Computed values

compound & symmetry & case & theory & remark & result \\
\hline
Cu4 Mg1 Y1 & F-43m & gold incorporated on the copper sublattice, 1 in 16 & PBEsol & - & energy of substitution -0.7 eV \\
Fe2 Mn1 Ni1(11-20) & P-6m2 & 4.9 Å film & PBEsol & - & D(E) averaged from about 0.2 eV below to about 0.2 eV above E_F 1.299 states/eV per atom; spin polarization P close to the Fermi level -21.86 % \\
O6 Sn1 Sr2 Zr1(010) & P21/c & 5.8 Å film & SevenNet-l3i5+D3(BJ) (machine-learned potential) & - & γ_surf 1.3 J/m2 \\
Ag1 Bi3 Br2 O4 & Amm2 & - & r2SCAN & doubtful & orientationally averaged effective hole mass (harmonic average) 4.178 m_0 \\
Cs1 Cu1 K4 O2 Se1 & P4/mmm & nitrogen incorporated on the oxygen sublattice, 1 in 8 & r2SCAN & - & energy of substitution 4.6 eV \\
L12 PtCu3(111) & - & 4.2 Å film & AM05 & - & γ_surf 2.1 J/m2 \\
NiIn2Te4 & I-4 & - & PBEsol+DMFT & - & largest long-lived d-shell local moment in the paramagnetic state 0.485 μB; max. instantaneous d moment 1.049 μB \\
Au1 Bi2 Te1 & R-3m & neutral gold on the bismuth site, 28-atom cell & vdW-DF & - & D(E) averaged from about 0.4 eV below to about 0.4 eV above E_F 0.515 states/eV per atom \\